DFT results

calcium magnesium zinc selenide CaMgZn2Se4 (space group Imm2, orthorhombic); hybrid DFT (HSE06); density 3.796 g/cm³; mean distance to the nearest neighbour 2.517 Å; lattice constant a 8.460 Å; lattice constant b 10.13 Å; lattice constant c 10.43 Å
CaZn2O3 (space group Immm); DFT (LDA); lowest optical phonon at the zone centre (negative if imaginary) -123.8 cm⁻¹
tantalum oxide Ta2O5 (space group C2/m, monoclinic), -0.75% biaxial strain in the (010) plane; LAK; calculated band gap 3.9 eV; vs lab value: unstrained Ta2O5 (phase not stated): band gap 3.85 eV (crystalline)
BI3 (space group P63/m), at 2 GPa; optB86b-vdW; mean electron effective mass 1.11 m_e
TaIrGe (space group P-42m); DFT (r2SCAN); formation energy -0.4 eV/atom
indium sulfide In3S4 (space group Cmmm, orthorhombic); DFT-PBEsol; density of states within about 0.2 eV of the Fermi level 0.135 states/eV per atom
ZnAt2 (space group P63mc); r²SCAN+rVV10; calculated band gap 1.5 eV
intermetallic Hf4FeCu3 (space group Pmmm, orthorhombic), +2.4% biaxial strain in the (001) plane; DFT-PBEsol; density of states within about 0.2 eV of the Fermi level 1.017 states/eV per atom; spin polarisation near the Fermi level 1.09 %; largest spin moment on one atom 0.434 μB; mean in-plane stress, positive in tension 4.850 GPa
Nb2CSb MAX phase; hybrid DFT (HSE06); formation energy -0.5 eV/atom
vanadium niobium tungsten selenide VNb2WSe8 (space group Pmm2, orthorhombic); r²SCAN+rVV10; density of states within about 0.4 eV of the Fermi level 0.310 states/eV per atom; largest spin moment on one atom 1.403 μB
Au3PO4 (space group I-42m, tetragonal); DFT (r2SCAN); volume 15 Å³/atom
BaYSe2F (space group P4/mmm, tetragonal); DFT-PBEsol; hole mass (harmonic mean over directions) 0.403 m_e; shear modulus (Hill average) 33.47 GPa; Young's modulus (Hill average) 84.77 GPa; elastic constant C11 128.8 GPa; elastic constant C12 29.60 GPa